interstitial-type Ag defect near the boundary of non-crystalline HfO2 on non-crystalline InGaZn4O7, 3.7 Å from interface 2 on the a-InGaZn4O7 side, q = +5: 4 O neighbours, q = +1: 3 O + 3 Zn neighbours
functional: HISS
remark: one site in one model; includes a wider rearrangement of the stack; involves a charge at which the stack's own anions bond to each other; the defect moves or rebonds away from this site; not converged with the cell's size; its depth differs with its charge
(+5/+3) charge transition level above the a-InGaZn4O7 VBM: 1.18 eV

C substituting for O near the a-Al2O3/a-InGaZn4O7 interface, distance from interface 1 into the amorphous InGaZn4O7: 1.9 Å
functional: hybrid DFT (HSE06)
remark: one site in one model; a metastable level; includes a wider rearrangement of the stack; this method missed its lab check
(0/-1) charge transition level above the a-InGaZn4O7 VBM: 1.40 eV